{"compound": "amorphous InGaZnO₄ surface model (OH coverage = 6.9 nm⁻²)", "system": "band of the O-H stretch of hydrogen-bonded OH bonded to Ga and In (the higher in wavenumber of 2 such; one mode per cell) at the reacting site after the step O-H* + O-WF5* → (O)2WF4* + HF (earlier: WF6 binds at O-H and loses F as HF), slab model with a cell area of 1.2 nm²", "method": "rev-vdW-DF2", "remark": "one small patch, and a learned potential made the glass; the product may have lower forms", "mean bond length ⟨r⟩ of the stretching bonds [Å]": 0.985}
{"compound": "hydroxyl-terminated α-Al₂O₃(0001) (15.3 μ-OH/nm²)", "system": "band of the O-H stretch of hydrogen-bonded OH bonded to two Al and Zn (the lower in wavenumber of 2 such; one mode per cell) at the reacting site after the step O-SiMe3* + ZnEt2 → O-ZnEt* + SiMe3Et (earlier: SiMe3(NMe2) binds at O-H and loses NMe2 as HNMe2), slab model with a cell area of 1.4 nm²", "method": "PBEsol", "remark": "not checked against measurements; another conformer than in r2SCAN+rVV10; the product may have lower forms; rough, from few k-points", "absolute IR intensity A per cell (E ∥ surface, both directions summed) [km/mol]": 830}
{"compound": "4-atom Ag cluster on the β-Si₃N₄(101̄0) surface terminated by 4.5 NH₂ and 4.5 NH per nm²", "system": "lowest-energy structure lying parallel to the surface", "method": "r²SCAN+rVV10", "shortest Ag-Ag internuclear distance in the cluster [Å]": 2.71, "min. distance to a surface nitrogen atom [Å]": 2.28, "total Bader charge of the cluster [e]": -0.09, "Σm_Hirshfeld over the cluster atoms (spin only) [μB]": 0.0, "adhesion energy of the cluster to the support, without cluster relaxation energy (positive = attractive) [eV]": 2.96}
{"compound": "reaction Ir(hfac)(CO)2(g) + 1/4 CH3OH(g) → Ir(s) + Hhfac(g) + 9/4 CO(g)", "system": "Hhfac: hexafluoroacetylacetone (enol), hfac: hexafluoroacetylacetonate", "method": "r²SCAN+rVV10//rev-vdW-DF2", "remark": "this method missed its lab check, putting depositions too far uphill", "electronic energy change of the reaction, ΔE [eV]": 1.63, "Δ_rG at 200 °C, p_i = 1 bar for every gas [eV]": 0.01, "Δ_rG at 300 °C, p_i = 1 bar for every gas [eV]": -0.29, "Δ_rG at 400 °C, p_i = 1 bar for every gas [eV]": -0.59}